{"formula": "bare Al(111)", "case": "ordered monolayer of the phosphonic acid C18H39O3P (R-PO(OH)2 → RPO3H* + ½ H2, R = octadecyl)", "xc": "optB88-vdW on rev-vdW-DF2 geometries", "remark": "not checked against measurements; a thicker slab binds a little more weakly; a small difference, which magnifies errors", "energy change per molecule added on taking the packing density from 3.63 to 4.15 per nm² (negative if energy is released) [eV]": -4.2, "energy change per molecule added on taking the packing density from 4.15 to 4.84 per nm² (negative if energy is released) [eV]": -4.5}
{"formula": "bare Ti(0001)", "case": "ordered monolayer of the thiol C6H6S (R-SH → RS* + ½ H2, R = phenyl)", "xc": "optB88-vdW on rev-vdW-DF2 geometries", "remark": "not checked against measurements; r2SCAN+rVV10's magnetism here may be an artefact; a small difference, which magnifies errors; at one density or more, a ring has leant over, and binds through its carbons; at one density or more, without spin, though the layer may be magnetic; at one density or more, a packing with broken molecules is lower, so the layer may not last", "energy change per molecule added on taking the packing density from 3.85 to 4.49 per nm² (negative if energy is released) [eV]": -1.2}
{"formula": "clean rutile TiO2 (110) surface", "case": "ordered monolayer of the carboxylic acid C12H24O3 (R-COOH → RCOO* + H*, R = 11-hydroxyundecyl, H* on a surface anion)", "xc": "r²SCAN+rVV10 on rev-vdW-DF2 geometries", "remark": "not checked against measurements; sensitive to the slab's thickness; a small difference, which magnifies errors; at one density or more, not every molecule is bonded to the surface; at one density or more, protons moved, so the layer isn't quite the equation's product", "energy change per molecule added on taking the packing density from 3.49 to 5.23 per nm² (negative if energy is released) [eV]": -1.9}
{"formula": "pristine (100) face of TiN", "case": "ordered monolayer of the thiol C6H5F9S (R-SH → RS* + ½ H2, R = 1H,1H,2H,2H-perfluorohexyl)", "xc": "optB88-vdW on rev-vdW-DF2 geometries", "remark": "not checked against measurements; a small difference, which magnifies errors", "energy change per molecule added on taking the packing density from 2.80 to 3.20 per nm² (negative if energy is released) [eV]": -2.0, "energy change per molecule added on taking the packing density from 3.20 to 3.74 per nm² (negative if energy is released) [eV]": -1.7}
{"formula": "hydroxylated wurtzite ZnO(0001), with 5.6 bridging OH per nm²", "case": "ordered monolayer of the aminosilane C22H49NSi (O-H* + R-SiMe2(NMe2) → O-SiMe2R* + HNMe2, R = octadecyl)", "xc": "rev-vdW-DF2", "remark": "not checked against measurements; the polar slab has an unscreened field; a small difference, which magnifies errors", "energy change per molecule added on taking the packing density from 2.22 to 2.77 per nm² (negative if energy is released) [eV]": -2.4}
{"formula": "pristine (10-10) face of AlN", "case": "ordered monolayer of the phosphonic acid C18H39O3P (R-PO(OH)2 → RPO3H* + H*, R = octadecyl, H* on a surface anion)", "xc": "BEEF-vdW on rev-vdW-DF2 geometries", "remark": "not checked against measurements; a small difference, which magnifies errors; at one density or more, protons moved, so the layer isn't quite the equation's product", "energy change per molecule added on taking the packing density from 2.59 to 3.24 per nm² (negative if energy is released) [eV]": -7.2}
{"formula": "unmodified HfO2(-111) in the monoclinic phase", "case": "ordered monolayer of the carboxylic acid C12H25NO2 (R-COOH → RCOO* + H*, R = 11-aminoundecyl, H* on a surface anion)", "xc": "rev-vdW-DF2", "remark": "not checked against measurements; a small difference, which magnifies errors", "energy change per molecule added on taking the packing density from 2.29 to 4.58 per nm² (negative if energy is released) [eV]": -2.7}
{"formula": "bare Ir(111) substrate", "case": "ordered monolayer of the thiol C11H22S (R-SH → RS* + ½ H2, R = undec-10-enyl)", "xc": "r²SCAN+rVV10 on rev-vdW-DF2 geometries", "remark": "not checked against measurements; a thicker slab probably binds a little more strongly; a small difference, which magnifies errors", "energy change per molecule added on taking the packing density from 3.93 to 4.49 per nm² (negative if energy is released) [eV]": -2.4, "energy change per molecule added on taking the packing density from 4.49 to 5.24 per nm² (negative if energy is released) [eV]": -1.0}
{"formula": "bare Au(111) substrate", "case": "ordered monolayer of the alkyne C6H10 (R-C≡CH → RCC* + ½ H2, R = butyl)", "xc": "optB88-vdW on rev-vdW-DF2 geometries", "remark": "not checked against measurements; without the herringbone reconstruction; a small difference, which magnifies errors", "energy change per molecule added on taking the packing density from 3.92 to 4.58 per nm² (negative if energy is released) [eV]": 0.0, "energy change per molecule added on taking the packing density from 4.58 to 5.49 per nm² (negative if energy is released) [eV]": 0.2}
{"formula": "bare Cu2O(111)", "case": "ordered monolayer of the carboxylic acid C7HF5O2 (R-COOH → RCOO* + H*, R = pentafluorophenyl, H* on a surface anion)", "xc": "BEEF-vdW on rev-vdW-DF2 geometries", "remark": "not checked against measurements; a non-stoichiometric surface may be more stable; a small difference, which magnifies errors; at one density or more, includes a rearrangement of the surface; at one density or more, protons moved, so the layer isn't quite the equation's product", "energy change per molecule added on taking the packing density from 2.15 to 3.23 per nm² (negative if energy is released) [eV]": -2.2}
{"formula": "pristine (110) face of NiAl", "case": "ordered monolayer of the alcohol C18H38O (R-OH → RO* + ½ H2, R = octadecyl)", "xc": "r²SCAN+rVV10 on rev-vdW-DF2 geometries", "remark": "not checked against measurements; a small difference, which magnifies errors", "energy change per molecule added on taking the packing density from 3.46 to 4.33 per nm² (negative if energy is released) [eV]": -2.9}
{"formula": "clean rutile SnO2 (110) surface", "case": "ordered monolayer of the sulfonic acid C4H10O3S (R-SO3H → RSO3* + H*, R = butyl, H* on a surface anion)", "xc": "r²SCAN+rVV10 on rev-vdW-DF2 geometries", "remark": "not checked against measurements; sensitive to the slab's thickness; a small difference, which magnifies errors", "energy change per molecule added on taking the packing density from 2.33 to 3.11 per nm² (negative if energy is released) [eV]": -1.9}
{"formula": "pristine (100) face of MgO", "case": "ordered monolayer of the thiol C10H5F17S (R-SH → RS* + H*, R = 1H,1H,2H,2H-perfluorodecyl, H* on a surface anion)", "xc": "optB88-vdW on rev-vdW-DF2 geometries", "remark": "not checked against measurements; a small difference, which magnifies errors; at one density or more, protons moved, so the layer isn't quite the equation's product", "energy change per molecule added on taking the packing density from 2.84 to 3.25 per nm² (negative if energy is released) [eV]": -1.1, "energy change per molecule added on taking the packing density from 3.25 to 3.79 per nm² (negative if energy is released) [eV]": -2.8}
{"formula": "bare Pt(111) substrate", "case": "ordered monolayer of the amine C4H11N (R-NH2 → RNH2*, R = butyl)", "xc": "r²SCAN+rVV10 on rev-vdW-DF2 geometries", "remark": "not checked against measurements; a small difference, which magnifies errors", "energy change per molecule added on taking the packing density from 3.75 to 4.28 per nm² (negative if energy is released) [eV]": -0.6, "energy change per molecule added on taking the packing density from 4.28 to 5.00 per nm² (negative if energy is released) [eV]": -1.1}
{"formula": "bare GaN(10-10)", "case": "ordered monolayer of the carboxylic acid C19H38O2 (R-COOH → RCOO* + H*, R = octadecyl, H* on a surface anion)", "xc": "optB88-vdW on rev-vdW-DF2 geometries", "remark": "not checked against measurements; a small difference, which magnifies errors", "energy change per molecule added on taking the packing density from 2.43 to 3.04 per nm² (negative if energy is released) [eV]": -5.9, "energy change per molecule added on taking the packing density from 3.04 to 4.06 per nm² (negative if energy is released) [eV]": -4.3}
{"formula": "bare Rh(111) substrate", "case": "ordered monolayer of the phosphonic acid C11H23O3P (R-PO(OH)2 → RPO3H* + ½ H2, R = undec-10-enyl)", "xc": "BEEF-vdW on rev-vdW-DF2 geometries", "remark": "not checked against measurements; a small difference, which magnifies errors", "energy change per molecule added on taking the packing density from 3.22 to 4.02 per nm² (negative if energy is released) [eV]": -0.6, "energy change per molecule added on taking the packing density from 4.02 to 4.60 per nm² (negative if energy is released) [eV]": -2.3}
{"formula": "bare tetragonal SrTiO3(001), TiO2-ended", "case": "ordered monolayer of the phosphonic acid C10H6F17O3P (R-PO(OH)2 → RPO3H* + H*, R = 1H,1H,2H,2H-perfluorodecyl, H* on a surface anion)", "xc": "r²SCAN+rVV10 on rev-vdW-DF2 geometries", "remark": "not checked against measurements; a small difference, which magnifies errors", "energy change per molecule added on taking the packing density from 1.65 to 2.20 per nm² (negative if energy is released) [eV]": -3.3, "energy change per molecule added on taking the packing density from 2.20 to 3.30 per nm² (negative if energy is released) [eV]": -4.6}
{"formula": "pristine (0001) surface of hexagonal La2O3", "case": "ordered monolayer of the amine C4H11N (R-NH2 → RNH2*, R = butyl)", "xc": "optB88-vdW on rev-vdW-DF2 geometries", "remark": "not checked against measurements; a small difference, which magnifies errors", "energy change per molecule added on taking the packing density from 2.99 to 3.74 per nm² (negative if energy is released) [eV]": -1.1, "energy change per molecule added on taking the packing density from 3.74 to 4.99 per nm² (negative if energy is released) [eV]": -0.4}
{"formula": "bare Ta(110)", "case": "ordered monolayer of the phosphonic acid C6H6F9O3P (R-PO(OH)2 → RPO3H* + ½ H2, R = 1H,1H,2H,2H-perfluorohexyl)", "xc": "BEEF-vdW on rev-vdW-DF2 geometries", "remark": "not checked against measurements; a small difference, which magnifies errors", "energy change per molecule added on taking the packing density from 2.61 to 3.26 per nm² (negative if energy is released) [eV]": -3.0, "energy change per molecule added on taking the packing density from 3.26 to 3.72 per nm² (negative if energy is released) [eV]": -3.6}
{"formula": "bare Ni(111)", "case": "ordered monolayer of the thiol C12H26S (R-SH → RS* + ½ H2, R = dodecyl)", "xc": "rev-vdW-DF2", "remark": "not checked against measurements; a small difference, which magnifies errors", "energy change per molecule added on taking the packing density from 3.85 to 4.81 per nm² (negative if energy is released) [eV]": -2.5}
{"formula": "bare Co(0001) substrate", "case": "ordered monolayer of the sulfonic acid C6H6O3S (R-SO3H → RSO3* + ½ H2, R = phenyl)", "xc": "BEEF-vdW on rev-vdW-DF2 geometries", "remark": "not checked against measurements; a small difference, which magnifies errors", "energy change per molecule added on taking the packing density from 3.17 to 3.81 per nm² (negative if energy is released) [eV]": -1.7, "energy change per molecule added on taking the packing density from 3.81 to 4.76 per nm² (negative if energy is released) [eV]": -0.6}
{"formula": "pristine (100) face of TiC", "case": "ordered monolayer of the thiol C4H10S (R-SH → RS* + ½ H2, R = butyl)", "xc": "optB88-vdW on rev-vdW-DF2 geometries", "remark": "not checked against measurements; a small difference, which magnifies errors", "energy change per molecule added on taking the packing density from 3.57 to 4.29 per nm² (negative if energy is released) [eV]": 0.1, "energy change per molecule added on taking the packing density from 4.29 to 5.36 per nm² (negative if energy is released) [eV]": -1.1}
{"formula": "H/Si(110) (1 ML, on-top sites)", "case": "ordered monolayer of the alkene C6H12 (Si-H* + R-CH=CH2 → Si-CH2CH2R*, R = butyl)", "xc": "BEEF-vdW on rev-vdW-DF2 geometries", "remark": "not checked against measurements; a small difference, which magnifies errors", "energy change per molecule added on taking the packing density from 3.19 to 4.79 per nm² (negative if energy is released) [eV]": -1.5}
{"formula": "bare WC(0001), ending in W", "case": "ordered monolayer of the thiol C6H6S (R-SH → RS* + ½ H2, R = phenyl)", "xc": "rev-vdW-DF2", "remark": "not checked against measurements; a small difference, which magnifies errors; at one density or more, a ring has leant over, and binds through its carbons", "energy change per molecule added on taking the packing density from 3.42 to 3.90 per nm² (negative if energy is released) [eV]": -3.1, "energy change per molecule added on taking the packing density from 3.90 to 4.55 per nm² (negative if energy is released) [eV]": -1.1}
{"formula": "bare monoclinic WO3(001)", "case": "ordered monolayer of the carboxylic acid C12H25NO2 (R-COOH → RCOO* + H*, R = 11-aminoundecyl, H* on a surface anion)", "xc": "rev-vdW-DF2", "remark": "not checked against measurements; a small difference, which magnifies errors; at one density or more, protons moved, so the layer isn't quite the equation's product", "energy change per molecule added on taking the packing density from 1.84 to 3.69 per nm² (negative if energy is released) [eV]": -2.3}
{"formula": "bare CoSi2(111), ending in a Si-Co-Si trilayer", "case": "ordered monolayer of the carboxylic acid C13H26O2 (R-COOH → RCOO* + ½ H2, R = dodecyl)", "xc": "optB88-vdW on rev-vdW-DF2 geometries", "remark": "not checked against measurements; a small difference, which magnifies errors; at one density or more, includes a rearrangement of the surface", "energy change per molecule added on taking the packing density from 4.10 to 5.47 per nm² (negative if energy is released) [eV]": 1.2}
{"formula": "bare Nb(110)", "case": "ordered monolayer of the thiol C6H6S (R-SH → RS* + ½ H2, R = phenyl)", "xc": "rev-vdW-DF2", "remark": "not checked against measurements; a small difference, which magnifies errors; at one density or more, a ring has leant over, and binds through its carbons", "energy change per molecule added on taking the packing density from 3.72 to 4.34 per nm² (negative if energy is released) [eV]": -1.2}
{"formula": "Ta-terminated (0001) face of θ-TaN", "case": "ordered monolayer of the carboxylic acid C5H10O2 (R-COOH → RCOO* + ½ H2, R = butyl)", "xc": "BEEF-vdW on rev-vdW-DF2 geometries", "remark": "not checked against measurements; the uncoated surface has a lower, rebuilt form; a small difference, which magnifies errors; at one density or more, a carboxylate has bent over, and binds through its carbon too", "energy change per molecule added on taking the packing density from 3.84 to 4.48 per nm² (negative if energy is released) [eV]": -1.4, "energy change per molecule added on taking the packing density from 4.48 to 5.38 per nm² (negative if energy is released) [eV]": -1.1}
{"formula": "clean rutile GeO2 (110) surface", "case": "ordered monolayer of the phosphonic acid C4H11O3P (R-PO(OH)2 → RPO3H* + H*, R = butyl, H* on a surface anion)", "xc": "optB88-vdW on rev-vdW-DF2 geometries", "remark": "not checked against measurements; sensitive to the slab's thickness; a small difference, which magnifies errors; at one density or more, a proton has passed between the heads, so the equation gives their average form", "energy change per molecule added on taking the packing density from 2.80 to 3.74 per nm² (negative if energy is released) [eV]": -1.7}
{"formula": "bare Pd(111) substrate", "case": "ordered monolayer of the phosphonic acid C6H7O3P (R-PO(OH)2 → RPO3H* + ½ H2, R = phenyl)", "xc": "rev-vdW-DF2", "remark": "not checked against measurements; r2SCAN+rVV10's magnetism here may be an artefact; a small difference, which magnifies errors; at one density or more, without spin, though the layer may be magnetic", "energy change per molecule added on taking the packing density from 3.81 to 4.36 per nm² (negative if energy is released) [eV]": -0.5, "energy change per molecule added on taking the packing density from 4.36 to 5.09 per nm² (negative if energy is released) [eV]": -1.0}
{"formula": "bare W(110) substrate", "case": "ordered monolayer of the carboxylic acid C8H8O2 (R-COOH → RCOO* + ½ H2, R = benzyl)", "xc": "r²SCAN+rVV10 on rev-vdW-DF2 geometries", "remark": "not checked against measurements; a small difference, which magnifies errors", "energy change per molecule added on taking the packing density from 3.54 to 4.04 per nm² (negative if energy is released) [eV]": -2.2}
{"formula": "bare Ru(0001) substrate", "case": "ordered monolayer of the amine C6H7N (R-NH2 → RNH2*, R = phenyl)", "xc": "optB88-vdW on rev-vdW-DF2 geometries", "remark": "not checked against measurements; a small difference, which magnifies errors; at one density or more, not every molecule is bonded to the surface", "energy change per molecule added on taking the packing density from 3.97 to 4.54 per nm² (negative if energy is released) [eV]": -0.5}